Formula  Space group  System  Theory  Calculated lowest direct bandgap [eV]
PtHf3Se8  P-3m1, trigonal  under biaxial strain of +1.6% in the (0001) plane, other dimensions fixed  r2SCAN+SOC  1.196
CdAg2SiO4  I-42m, tetragonal  -  HSE06 hybrid DFT  1.900